Computed values

formula, space group, system, method, density of states within about 0.2 eV of the Fermi level [states/eV per atom]
LaAuInGe2, I-4m2, on the lattice of LaAuAgGe2, PBEsol+SOC, 0.479